Simulation summary

BeCd3S4 in P-43m, +0.5% biaxial strain in the (001) plane by r2SCAN => E_strain 0.244 meV/atom, mean in-plane stress (negative in compression) 0.350 GPa
Al₄SrO₇ in C2/c, +1% biaxial strain parallel to (001) by CHGNet 0.3.0+D3(BJ) (machine-learned potential) => E_strain 1.357 meV/atom, mean in-plane stress (negative in compression) 1.606 GPa
CaSrS₂ in P4/mmm, +3% biaxial strain parallel to (001) by r2SCAN+D3(BJ) => E_strain 18.43 meV/atom, mean in-plane stress (negative in compression) 3.723 GPa
rock-salt HfN in Fm-3m, +1.8% shear strain between [001] and [110] by PET-OMAD-S (machine-learned potential) => E_strain 1.411 meV/atom, τ_shear 2.179 GPa
B₄P₃Sb in Amm2, uniaxial strain ε = +1.5% along [001] by PET-MAD-S 1.6 (machine-learned potential) => E_strain 2.225 meV/atom, applied uniaxial stress (σ > 0 for tension) 3.695 GPa
TlYSSe in P6̄m2, uniaxial strain ε = -1.2% along [0001] by WC => E_strain 0.836 meV/atom, applied uniaxial stress (σ > 0 for tension) -0.819 GPa
Ge₃Si₅ in P4̄m2, +1.2% biaxial strain parallel to (110) by GFN1-xTB (tight binding) => E_strain 2.407 meV/atom, mean in-plane stress (negative in compression) 1.381 GPa
In₅AlAs₃Bi₃ in P3m1, uniaxial strain ε = -1% along [112̄0] by r2SCAN => E_strain 0.640 meV/atom, applied uniaxial stress (σ > 0 for tension) -0.611 GPa
zincblende CdS, uniaxial strain ε = +2.4% along [111] by LDA => E_strain 2.995 meV/atom, applied uniaxial stress (σ > 0 for tension) 1.795 GPa
CsPSSe₂ in Immm, +1.6% [100] uniaxial strain, lateral dimensions fixed by r2SCAN => E_strain 0.664 meV/atom, applied uniaxial stress (σ > 0 for tension) 0.363 GPa
GaHg₂AgS₄ in I4̄2m, +1% biaxial strain parallel to (001) by r2SCAN+SOC => E_strain 0.714 meV/atom, mean in-plane stress (negative in compression) 0.483 GPa
cubic CdTe, uniaxial strain ε = +4.5% along [110] by PET-OMat-S (machine-learned potential) => E_strain 8.297 meV/atom, applied uniaxial stress (σ > 0 for tension) 1.620 GPa
stannite Cu2HgSnSe4 in I-42m, +0.5% uniaxial strain along [110] by PBEsol => E_strain 0.115 meV/atom, applied uniaxial stress (σ > 0 for tension) 0.305 GPa
SrOs2O6 in P-31m, +1.5% biaxial strain in the (0001) plane, other dimensions held by r2SCAN-L => E_strain 5.903 meV/atom, mean in-plane stress (negative in compression) 5.045 GPa
Al₄N₃P in Cm, applied [010]–[100] shear of +2.25% by PBEsol => E_strain 1.646 meV/atom, τ_shear 1.859 GPa
Cu₂ThK₂S₄ in C2/m, +0.5% biaxial strain parallel to (100) by PBEsol => E_strain 0.297 meV/atom, mean in-plane stress (negative in compression) 0.421 GPa
TlYSe₂ in P6₃/mmc, -1% biaxial strain parallel to (0001) by r2SCAN => E_strain 1.532 meV/atom, mean in-plane stress (negative in compression) -0.854 GPa
MoZn₃O₆ in R3, -1% biaxial strain parallel to (0001) by r2SCAN => E_strain 1.982 meV/atom, mean in-plane stress (negative in compression) -2.995 GPa
AlIn₂AsSb₂ in I4̄m2, +1.5% biaxial strain parallel to (001) by r2SCAN => E_strain 3.203 meV/atom, mean in-plane stress (negative in compression) 1.090 GPa
InTe in R3̄m, -1.6% biaxial strain parallel to (0001) by rev-vdW-DF2 => E_strain 3.809 meV/atom, mean in-plane stress (negative in compression) -0.965 GPa
HfZrS4 in P-3m1, +1.5% biaxial strain in the (0001) plane by MACE-MPA-0+D3(BJ) (machine-learned potential) => E_strain 5.358 meV/atom, mean in-plane stress (negative in compression) 2.529 GPa
Hg₄Mg₂Se₅S in Cm, +1.5% biaxial strain parallel to (100) by r2SCAN+D4 => E_strain 2.644 meV/atom, mean in-plane stress (negative in compression) 1.030 GPa
Ag₆Mg₄SrBa in P6/mmm, +4.5% (101̄0) biaxial strain, out-of-plane dimension fixed by PBEsol (remark: doubtful) => E_strain 31.75 meV/atom
AlIn₂P₂As in P3m1, +1% biaxial strain parallel to (0001) by N12 => E_strain 2.219 meV/atom, mean in-plane stress (negative in compression) 1.504 GPa